Simulation summary

| formula | space group | system | functional | remark | result |
|---|---|---|---|---|---|
| PdSn<sub>5</sub> | No. 69 | substitutional zinc on the palladium site, on 1 of 4 sublattice sites | r2SCAN | - | lattice constant a 9.356 Å; lattice parameter b 9.398 Å; cell parameter along the c axis 14.05 Å; mean distance between the dopant and its 8 nearest neighbours 2.940 Å; ΔV<sub>atom</sub>/V<sub>atom</sub> 1.305 % |
| SrRhGa<sub>6</sub> | No. 123 | neutral missing rhodium atom, supercell size: 32 atoms | OFR2 | - | density of states within about 0.4 eV of the Fermi energy 0.337 states/eV per atom |
| (001) MoAl<sub>2</sub> surface | No. 63 | 5.5 Å thick film | r2SCAN | - | density of states within about 0.2 eV of the Fermi energy 0.800 states/eV per atom |
| Hf<sub>2</sub>S<sub>2</sub>SeTe | No. 6 | - | rev-vdW-DF2 | - | density of states within about 0.4 eV of the Fermi energy 0.165 states/eV per atom |
| (10-10) Mg<sub>2</sub>Ga surface | No. 155 | 6.2 Å thick film | PBEsol | - | work function 3.6 eV |
| Au<sub>4</sub>Ag<sub>2</sub>Sn<sub>3</sub> | No. 12 | - | r2SCAN | - | average distance d<sub>avg</sub> from Sn to the 11 nearest atoms 3.052 Å |
| MgCdZn2Se4 | Cm | (010) surface, 8.2 Å film | HSE06 | - | theoretical band-gap energy 2.9 eV |
| (010) Cd<sub>3</sub>Hg<sub>2</sub>Se<sub>2</sub>Te<sub>3</sub> surface | No. 8 | 6.7 Å thick film | HSEsol | - | theoretical band-gap energy 1.8 eV |
| Ni6Zn2C | Fm-3m | neutral Zn vacancy, 36-atom cell, from the pure elements | PET-OMat-S (machine-learned potential) | - | ΔE<sub>f</sub> 2.2 eV |
| Ga<sub>5</sub>AsNSb<sub>3</sub> | No. 8 | - | AM05 | doubtful: it includes the strain energy of another functional's geometry | alloy formation enthalpy from the Cm parent compounds Ga<sub>5</sub>As<sub>2</sub>Sb<sub>3</sub> and Ga<sub>5</sub>N<sub>2</sub>Sb<sub>3</sub> 2.201 meV per atom |
| RhCo<sub>2</sub> | No. 227 | neutral missing rhodium atom, supercell size: 24 atoms | PBEsol | - | avg. 1NN radial relaxation around the defect (+ outward, − inward) 0.000 Å; maximum host-atom displacement Δr<sub>max</sub> 0.012 Å |
| ZnAl<sub>3</sub> | - | (110)-oriented slab, approximately 8 Å thick, {100} in cubic notation, with indium replacing the outermost aluminum | LDA | - | work function 4.1 eV |